{"formula": "beta-ErH2", "sg": "Fm-3m", "observed": "formation enthalpy -49 kcal/mol (298 K)", "xc": "DFT-r2SCAN", "energy of formation [eV per atom]": -0.8}
{"formula": "CsPd3Bi3", "sg": "P63/m", "xc": "r²SCAN+rVV10", "highest plasma frequency [eV]": 4.99, "ratio of the highest to the middle plasma frequency": 3.7}
{"formula": "trigonal Rb2OTe", "sg": "P31m, No. 157", "xc": "an independent-particle absorption spectrum (r²SCAN, shifted to HSE06's gap)", "birefringence at 589 nm": 0.056, "refractive index at 589 nm": 2.07, "theoretical height of the onset of absorption above the band gap [eV]": 0.00}
{"formula": "RbCaH3", "sg": "Pm-3m", "xc": "G₀W₀@r²SCAN (with r²SCAN's spin-orbit coupling added)", "theoretical least direct gap by G0W0 with spin-orbit coupling [eV]": 6.21, "theoretical excess of the least direct gap over the band gap by G0W0 with spin-orbit coupling [eV]": 0.00}
{"formula": "rhombohedral OsReV3", "sg": "R3m, No. 160", "xc": "DFT-r2SCAN", "volume [Å³ per atom]": 14}
{"formula": "trigonal TiLi2Br6", "sg": "P-31m, No. 162", "case": "gap: HSE06, wavelength: 589, thickness: 500", "xc": "r²SCAN+rVV10 with independent particles and HSE06's gap, where absorption reaches 1 per μm", "photon energy at which absorption reaches 1 per μm [eV]": 2.62}
{"formula": "orthorhombic Na3Sm2B3O9", "sg": "Ima2, No. 46", "xc": "DFT-r2SCAN", "volume [Å³ per atom]": 12}
{"formula": "cubic In6HoNa", "sg": "Fm-3m, No. 225", "xc": "DFT-r2SCAN", "remark": "4f levels left out", "theoretical band gap [eV]": 0.0}
{"formula": "LiGa2", "sg": "Imma", "xc": "DFT-r2SCAN", "density [g/cm³]": 4.73, "cohesive energy [eV/atom]": 2.69, "states at Fermi level [per eV per atom]": 0.215}
{"formula": "orthorhombic ordered Cs0.5Li0.5I", "sg": "Cmc2_1, No. 36", "xc": "G0W0 with spin-orbit coupling", "theoretical band gap [eV]": 6.1}
{"formula": "triclinic HgPSe2S", "sg": "P-1, No. 2", "xc": "DFT-HSE06", "theoretical band gap [eV]": 1.9}
{"formula": "monoclinic GaScCl4", "sg": "P2/c, No. 13", "xc": "r²SCAN+D4", "volume [Å³ per atom]": 27}
{"formula": "orthorhombic GaHgAuP2", "sg": "I2_12_12_1, No. 24", "xc": "DFT-r2SCAN", "net moment [μB per atom]": 0.0}
{"formula": "LiSr3SbO6", "sg": "R-3c", "xc": "DFT-r2SCAN", "density [g/cm³]": 5.23, "energy above competing phases [meV/atom]": -52, "cohesive energy [eV/atom]": 5.03}
{"formula": "rhombohedral CdTiB2O6", "sg": "R-3, No. 148", "xc": "DD-r²SCANH with spin-orbit coupling", "theoretical band gap [eV]": 5.4}
{"formula": "orthorhombic Rb2SiSb2", "sg": "Ibam, No. 72", "xc": "r²SCAN, of the electrons alone, at long wavelengths", "birefringence": 0.743, "refractive index": 2.568}